First-principles data

r2SCAN predicts that Al4ThC4(01-12) (space group P-3m1) has a surface energy σ of 1.12 J m-2.
r²SCAN+rVV10 gives ordered InTe0.5Se0.5 (space group R3m) a net magnetization of 0.00 μ_B/atom.
r2SCAN predicts that Pb2Pd2Ca3 (space group Pbcm) has a bulk modulus B of 52 GPa.
r²SCAN, with faces that a learned potential relaxed and DFT didn't gives wolframite TaInO4 (space group P2/c) an E_f (5 nm NP, from slabs relaxed by MLIP, not DFT) of -2.498 eV per atom.
HSE06 predicts that HgNa2SiTe4 (space group I-4) has a theoretical band gap of 2.16 eV.
r2SCAN predicts that Nd5Ge3C (space group C2/m) (remark: 4f moments left out; the magnetic order is undecided) has a maximum local magnetic moment of 0.06 μ_B, a saturation magnetization of 0.02 T and a magnitude of the spin polarisation P at the Fermi energy of 5 %.
r²SCAN+rVV10 predicts that ordered Mg0.75Cd0.25Te(100) (space group P-4m2) (atoms: as cut) has an ionisation energy I at the semilocal level of 5.20 eV and an electron affinity χ from a semilocal functional of 2.75 eV.
r²SCAN+rVV10 gives UCdF6 (space group Fm-3m) a ΔHf of -3.35 eV per atom.